With ωB97M-V//PBE0-D3(BJ), we obtain for the gas-phase reaction Al(CH3CH(CH2)CH3)2Cl → AlH(CH3CH(CH2)CH3)Cl + CH3C(CH2)CH3 (remark: this method missed its lab check) a ΔHr(T = 298 K) of 111.1 kJ mol⁻¹.
With ωB97M-V//PBE0-D3(BJ), we obtain for the gas-phase reaction B(OiPr)3 + HF → BF(OiPr)2 + iPrOH (remark: not checked against measurements) a 298 K reaction enthalpy of -10.1 kJ mol⁻¹, a reaction Gibbs free energy at 298 K and 1 bar of -27 kJ mol⁻¹, a reaction Gibbs free energy at 500 K and 1 bar of -40 kJ mol⁻¹ and a reaction Gibbs free energy at 700 K and 1 bar of -53 kJ mol⁻¹.
Calculations on the gas-phase reaction Al(CH3CH(CH3)O)(N(CH3)2)2 → Al(CH3CH(CH2)O)(N(CH3)2) + HN(CH3)2 with r²SCAN+rVV10//PBE0-D3(BJ) (remark: not checked against measurements) yield a ΔHr(T = 298 K) of 175.2 kJ mol⁻¹.
Calculations on the gas-phase protolysis Ni(CH2CHCH2)Cp + CH3OH → Ni(CH2CHCH2)(CH3O) + CpH with ωB97M-V//ωB97X-D3(BJ) (remark: this method missed its lab check on transition metals' reaction enthalpies) yield a ΔHr(T = 298 K) of 135.8 kJ mol⁻¹, a reaction Gibbs free energy (T = 100 °C, p = 1 bar) of 126.9 kJ mol⁻¹, a reaction Gibbs free energy (T = 200 °C, p = 1 bar) of 124.9 kJ mol⁻¹, a reaction Gibbs free energy (T = 300 °C, p = 1 bar) of 123.1 kJ mol⁻¹ and a reaction Gibbs free energy (T = 400 °C, p = 1 bar) of 121.4 kJ mol⁻¹.
Calculations on the gas-phase reaction SnCl3(NHiPr) → SnCl3(NH2) + propene with ωB97M(2)//PBE0-D3(BJ) (remark: not checked against measurements) yield a 298 K reaction enthalpy of 75.0 kJ mol⁻¹.
With ωB97M(2)//PBE0-D3(BJ), we obtain for the gas-phase reaction TiMe4 + H2O → TiMe3(OH) + CH4 (remark: not checked against measurements) a 298 K reaction enthalpy of -184.3 kJ mol⁻¹.
With r²SCAN-D4//ωB97X-D3(BJ), we obtain for the gas-phase formation of NbHBr4 and Al(CH3)2Br from NbBr5 and AlH(CH3)2 via ligand exchange (remark: not checked against measurements) a ΔHr(T = 298 K) of -68.8 kJ mol⁻¹.
With CCSD(T)//PBE0-D3(BJ), we obtain for the gas-phase reaction Si(OMe)4 + H2O → Si(OH)(OMe)3 + MeOH (remark: not checked against measurements) a 298 K reaction enthalpy of 4.6 kJ mol⁻¹.
With ωB97M-V//PBE0-D3(BJ), we obtain for the gas-phase reaction cyclo[CH(CH(CH3)2)CH2CH2CH(CH3)CH2CH2] → cyclo[CH(CH3)CH2CH2CH(CHCH3)CH2CH2] + CH3 (remark: not checked against measurements) a ΔHr(T = 298 K) of 359.3 kJ mol⁻¹.
With PW6B95-D3(BJ)//ωB97X-D3(BJ), we obtain for the addition RuO4(g) + H2(g) → RuO2(OH)2(g) (remark: not checked against measurements) a ΔHr(T = 298 K) of -245.3 kJ mol⁻¹.
With r²SCAN-D4//ωB97X-D3(BJ), we obtain for the gas-phase ligand exchange NbF5 + SiCl4 → NbClF4 + SiCl3F (remark: not checked against measurements) a ΔHr(T = 298 K) of -25.2 kJ mol⁻¹.
With r²SCAN-D4//ωB97X-D3(BJ), we obtain for the gas-phase insertion In(CH3)3 + SiF2 → In(SiF2CH3)(CH3)2 a ΔHr(T = 298 K) of -198.3 kJ mol⁻¹.
Calculations on the gas-phase reaction CH3C(CH2)OH → CH2CCH2 + H2O with optB88-vdW//PBE0-D3(BJ) (remark: not checked against measurements) yield a ΔHr(T = 298 K) of 114.0 kJ mol⁻¹.
Calculations on the gas-phase reaction Co(CO)3(NO) → Co(CO)3 + NO with rev-vdW-DF2//PBE0-D3(BJ) (remark: not checked against measurements) yield a ΔHr(T = 298 K) of 304.6 kJ mol⁻¹.
Calculations on the gas-phase reaction In(iPr)Cl2 → InHCl2 + propene with PBE0-D3(BJ) (remark: not checked against measurements) yield a 298 K reaction enthalpy of 109.2 kJ mol⁻¹ and an entropy of reaction at 298 K and 1 bar of 160 J/(mol K).
Calculations on the gas-phase reaction SbH2Me → SbH + CH4 with r²SCAN-D4//PBE0-D3(BJ) (remark: not checked against measurements) yield a 298 K reaction enthalpy of 55.9 kJ mol⁻¹.
With ωB97M(2)//PBE0-D3(BJ), we obtain for the gas-phase reaction cyclo[CH(CH3)CH2CH2CH2CH2] → cyclo[C(CH3)CH2CH2CH2CH2] + H (remark: not checked against measurements) a ΔHr(T = 298 K) of 397.6 kJ mol⁻¹.
Calculations on the reaction MoO2I2(g) + SiH4(g) → MoO2(SiH3)I(g) + HI(g) with PW6B95-D3(BJ)//ωB97X-D3(BJ) (remark: not checked against measurements; a species has a lower, rearranged form) yield a ΔHr(T = 298 K) of 116.5 kJ mol⁻¹.
With r²SCAN-D4//ωB97X-D3(BJ), we obtain for the formation of Al(CH3)2 and CH3Cl from Al(CH3)2Cl and CH3 via gas-phase abstraction a ΔHr(T = 298 K) of 171.4 kJ mol⁻¹.
Calculations on the gas-phase reaction Al(dmap)I2 → Al(dmap)I + I (dmap: 1-dimethylamino-2-propoxide) with rev-vdW-DF2//PBE0-D3(BJ) (remark: not checked against measurements) yield a ΔHr(T = 298 K) of 341.1 kJ mol⁻¹.
With r²SCAN+rVV10//PBE0-D3(BJ), we obtain for the gas-phase reaction Al(CH3)ClI → AlCl + CH3I (remark: not checked against measurements) a ΔHr(T = 298 K) of 280.8 kJ mol⁻¹.
Calculations on the gas-phase reaction TaHF4 → TaF3 + HF with ωB97M-V//PBE0-D3(BJ) (remark: not checked against measurements) yield a 298 K reaction enthalpy of 274.1 kJ mol⁻¹, a reaction Gibbs free energy at 298 K and 1 bar of 233 kJ mol⁻¹, a reaction Gibbs free energy at 500 K and 1 bar of 204 kJ mol⁻¹ and a reaction Gibbs free energy at 700 K and 1 bar of 177 kJ mol⁻¹.
Calculations on the gas-phase ligand exchange Al(CH3CH(CH3)O)(CH3)2 + BH3 → AlH(CH3CH(CH3)O)(CH3) + BH2CH3 with r²SCAN-D4//ωB97X-D3(BJ) (remark: not checked against measurements) yield a ΔHr(T = 298 K) of -13.0 kJ mol⁻¹.
With PBE0-D3(BJ)//ωB97X-D3(BJ), we obtain for the gas-phase insertion MoF5 + SiCl2 → Mo(SiCl2F)F4 (remark: the same calculation in ωB97M-V missed its lab check on transition metals' reaction enthalpies) a ΔHr(T = 298 K) of -206.6 kJ mol⁻¹.